First-principles data

crystal	case	method	remark	result
gaseous Si(CF3)F2	name: difluoro(trifluoromethyl)silicon	PBE0-D3(BJ)//ωB97X-D3(BJ)	this method's mean absolute error is over its lab check's limit	adiabatic electron affinity 2.54 eV
gaseous TiCpCl	name: chloro(cyclopentadienyl)titanium	CCSD(T)//ωB97X-D3(BJ)	not checked against measurements; a ground state's spin is unsure	adiabatic electron affinity 0.55 eV; anion vertical detachment energy 0.59 eV
gaseous Se(NHMe)	name: (methylamido)selenium	ωB97M-V//ωB97X-D3(BJ)	not checked against measurements	adiabatic electron affinity 1.33 eV
gaseous Si(CF3)Cl3	name: trichloro(trifluoromethyl)silane	B2GP-PLYP-D3(BJ)//ωB97X-D3(BJ)	-	adiabatic electron affinity 0.84 eV
gaseous MoCl2(NCMe)2	name: bis(acetonitrile)dichloromolybdenum	PBE0-D3(BJ)//ωB97X-D3(BJ)	not checked against measurements; a ground state's spin is unsure; the ion is at best metastable	adiabatic electron affinity 0.48 eV; anion vertical detachment energy 0.54 eV
gaseous SbFCl	name: chlorofluoroantimony	PBE0-D3(BJ)//ωB97X-D3(BJ)	not checked against measurements; a ground state's spin is unsure	adiabatic electron affinity 1.57 eV; anion vertical detachment energy 1.70 eV
gaseous Si(nPr)F3	name: trifluoro(propyl)silane	CCSD(T)//ωB97X-D3(BJ)	the ion is at best metastable; a dipole-bound anion wouldn't show in this basis	adiabatic electron affinity -1.00 eV
gaseous Hf(OtBu)4	name: tetrakis(tert-butoxo)hafnium	B2GP-PLYP-D3(BJ)//ωB97X-D3(BJ)	not checked against measurements; the ion is at best metastable	adiabatic electron affinity -0.70 eV; anion vertical detachment energy 1.45 eV
gaseous GaF2(NCMe)	name: (acetonitrile)difluorogallium	ωB97M-V//ωB97X-D3(BJ)	not checked against measurements	adiabatic electron affinity (the anion is in loosely held pieces) 2.96 eV
gaseous NiF	name: nickel monofluoride	r2SCAN-D4//ωB97X-D3(BJ)	not checked against measurements; an electronic state is unsure; a ground state's spin is unsure	adiabatic electron affinity 1.64 eV
gaseous Mo(NH2)4	name: tetraamidomolybdenum	PBE0-D3(BJ)//ωB97X-D3(BJ)	not checked against measurements; a ground state's spin is unsure	adiabatic electron affinity -0.09 eV; anion vertical detachment energy 0.55 eV
gaseous WI	name: tungsten monoiodide	CCSD(T)//ωB97X-D3(BJ)	not checked against measurements; includes a large, rough spin-orbit shift; a ground state's spin is unsure	adiabatic electron affinity 1.77 eV
gaseous CrOCl4	name: tetrachlorooxochromium	r2SCAN-D4//ωB97X-D3(BJ)	not checked against measurements	adiabatic electron affinity 5.01 eV; anion vertical detachment energy 4.94 eV
gaseous GeH(SMe2)	name: (dimethyl sulfide)hydridogermanium	ωB97M-V//ωB97X-D3(BJ)	not checked against measurements	adiabatic electron affinity (the anion is in loosely held pieces) 0.48 eV
gaseous C2H5	name: ethyl radical	CCSD(T)//ωB97X-D3(BJ)	more diffuse functions might bind the anion more; the ion is at best metastable	adiabatic electron affinity -0.22 eV
gaseous SiH3(OAc)	name: (acetato)silane	B2GP-PLYP-D3(BJ)//ωB97X-D3(BJ)	not checked against measurements; the ion is at best metastable	adiabatic electron affinity -0.65 eV; anion vertical detachment energy 1.35 eV
gaseous Fe(CO)2(NCMe)	name: (acetonitrile)dicarbonyliron	ωB97M-V//ωB97X-D3(BJ)	not checked against measurements; a ground state's spin is unsure; spin-contaminated	adiabatic electron affinity 0.67 eV
gaseous ZrCl2(dmp)	name: dichloro(3-dimethylaminopropyl)zirconium	ωB97M-V//ωB97X-D3(BJ)	not checked against measurements	adiabatic electron affinity 0.45 eV
gaseous CHF2CFCH2F	-	ωB97M-V//ωB97X-D3(BJ)	not checked against measurements	adiabatic electron affinity (the anion is in loosely held pieces) 2.66 eV
gaseous Mo(EtCp)H2	name: (ethylcyclopentadienyl)dihydridomolybdenum	B2GP-PLYP-D3(BJ)//ωB97X-D3(BJ)	not checked against measurements; a ground state's spin is unsure	adiabatic electron affinity 0.99 eV; anion vertical detachment energy 1.16 eV
gaseous BMe2(NH3)	name: amminedimethylboron	r2SCAN-D4//ωB97X-D3(BJ)	not checked against measurements; the ion is at best metastable; a dipole-bound anion wouldn't show in this basis	adiabatic electron affinity (the anion is in loosely held pieces) -0.70 eV
gaseous (CH3)2CHNC(CH3)N	-	ωB97M-V//ωB97X-D3(BJ)	not checked against measurements	adiabatic electron affinity 1.87 eV
gaseous Hf(NEt2)2	name: bis(diethylamido)hafnium	B2GP-PLYP-D3(BJ)//ωB97X-D3(BJ)	not checked against measurements; spin-contaminated; more diffuse functions might bind the anion more	adiabatic electron affinity -0.03 eV; anion vertical detachment energy 0.12 eV
gaseous Al(allyl)Me2	name: (allyl)dimethylaluminium	ωB97M-V//ωB97X-D3(BJ)	not checked against measurements; the ion is at best metastable	adiabatic electron affinity -0.07 eV; anion vertical detachment energy 0.90 eV
gaseous WF4(NEtMe)	name: (ethylmethylamido)tetrafluorotungsten	ωB97M-V//ωB97X-D3(BJ)	not checked against measurements	adiabatic electron affinity 1.51 eV
gaseous Si(CF3)2	name: bis(trifluoromethyl)silicon	CCSD(T)//ωB97X-D3(BJ)	-	adiabatic electron affinity 2.39 eV
gaseous Al(O2CH)3	name: tris(formato)aluminium	B2GP-PLYP-D3(BJ)//ωB97X-D3(BJ)	not checked against measurements; the ion is at best metastable	adiabatic electron affinity (the anion is rearranged) -0.03 eV; anion vertical detachment energy (the anion is rearranged) 2.47 eV
gaseous SiF3(OCH2CF3)	name: trifluoro(2,2,2-trifluoroethoxy)silane	B2GP-PLYP-D3(BJ)//ωB97X-D3(BJ)	not checked against measurements; the ion is at best metastable	adiabatic electron affinity -0.30 eV; anion vertical detachment energy 2.45 eV
gaseous BCl2(OSiH3)	name: dichloro(siloxy)borane	ωB97M-V//ωB97X-D3(BJ)	not checked against measurements; the ion is at best metastable	adiabatic electron affinity -0.09 eV; anion vertical detachment energy 1.58 eV
gaseous C6H6N (SMILES Nc1cc[c]cc1)	-	ωB97M-V//ωB97X-D3(BJ)	not checked against measurements	adiabatic electron affinity 1.03 eV
gaseous RuCpH(CO)2	name: dicarbonyl(cyclopentadienyl)hydridoruthenium	ωB97M-V//ωB97X-D3(BJ)	not checked against measurements; the ion is at best metastable; a dipole-bound anion wouldn't show in this basis	adiabatic electron affinity -0.07 eV
gaseous AsH2(SiH3)	name: (silyl)arsine	ωB97M-V//ωB97X-D3(BJ)	not checked against measurements; the ion is at best metastable	adiabatic electron affinity -0.45 eV; anion vertical detachment energy 0.78 eV